Calculations on SrMgCr(PO4)2 (space group P-1) with r2SCAN+U yield an average vibrational frequency of the strontium atoms of 130 cm^-1, an average vibrational frequency of the magnesium atoms of 279 cm^-1, an average vibrational frequency of the chromium atoms of 250 cm^-1, an average vibrational frequency of the phosphorus atoms of 640 cm^-1 and an average vibrational frequency of the oxygen atoms of 509 cm^-1. With r²SCAN, we obtain for MgO13Te6 (space group R-3) an average vibrational frequency of the magnesium atoms of 286 cm^-1, an average vibrational frequency of the tellurium atoms of 176 cm^-1 and an average vibrational frequency of the oxygen atoms of 408 cm^-1. With r²SCAN, we obtain for BrHK2O (space group P21/m) an average vibrational frequency of the potassium atoms of 119 cm^-1, an average vibrational frequency of the oxygen atoms of 281 cm^-1, an average vibrational frequency of the hydrogen atoms of 1562 cm^-1 and an average vibrational frequency of the bromine atoms of 73 cm^-1. Calculations on IrMgO6Ru (space group P-31c) with r²SCAN yield a first moment of the normalized phonon density of states of 391 cm^-1, a θD (from mean phonon frequency) of 750 K, a largest gap in the vibrational density of states (VDOS) of 12 cm^-1, a zero-point energy correction of 72.7 meV/atom and a cv at 298 K of 0.400 J/(g K). With r2SCAN+rVV10, we obtain for (C4H8N10)Cl2·2H2O (space group P-1) an average vibrational frequency of the carbon atoms of 938 cm^-1, an average vibrational frequency of the hydrogen atoms of 1651 cm^-1, an average vibrational frequency of the oxygen atoms of 353 cm^-1, an average vibrational frequency of the nitrogen atoms of 734 cm^-1 and an average vibrational frequency of the chlorine atoms of 134 cm^-1. With r²SCAN, we obtain for Cu2GeK2S4 (space group P2/c) an average vibrational frequency of the potassium atoms of 104 cm^-1, an average vibrational frequency of the copper atoms of 96 cm^-1, an average vibrational frequency of the germanium atoms of 203 cm^-1 and an average vibrational frequency of the sulfur atoms of 232 cm^-1. With r²SCAN, we obtain for PdSnS (space group Pca21) a first moment of the normalized phonon density of states of 184 cm^-1, a θD (from mean phonon frequency) of 352 K, a largest gap in the vibrational density of states (VDOS) of 33 cm^-1, a zero-point energy correction of 34.1 meV/atom and a cv at 298 K of 0.270 J/(g K). With r²SCAN, we obtain for K4Be3O5 (space group C2/c) an average vibrational frequency of the potassium atoms of 137 cm^-1, an average vibrational frequency of the beryllium atoms of 700 cm^-1 and an average vibrational frequency of the oxygen atoms of 407 cm^-1.